Calculated properties

compound; symmetry; system; theory; remark; result
K₂VBr₆; No. 225; AFM stacking of FM (001) layers; r²SCAN; -; magnetic moment 0.00 μB/atom
Zr₃PtNiZnAl₃; No. 174; -; PBEsol; -; formation energy -0.74 eV/atom
Pb₃Be₃S₂Se₄; No. 8; +0.75% strain applied along the [010] axis; PBEsol+D3(BJ); -; electron effective mass 0.59 m_e
ordered AuI₂Br₀.₅Cl₀.₅; No. 6; -; PBEsol; doubtful; hole mass (harmonic mean over directions) 0.587 m_e